1. SrP2O6 (space group C2/m): r²SCAN+D3(BJ)-ATM (remark: without LO-TO splitting) highest-frequency Γ mode without LO–TO splitting 1030 1/cm